DFT results

r2SCAN meta-GGA gives CdZnSeS (P3m1) a density-of-states mass of conduction electrons of 0.15 m_e, an electron effective density of states (Nc) at room temperature of 1.4e+18 cm⁻³, an energy distance from the lowest conduction band to the next of 1.27 eV, a hole effective mass of 1.0 m_e, a density of states effective mass of holes of 1.7 m_e and a 300 K effective density of valence-band states N_V of 5.4e+19 cm⁻³.
r2SCAN meta-GGA predicts that Sc₃GaB₄ (Pmmm) has a density of states at the Fermi energy of 0.28 per eV per atom.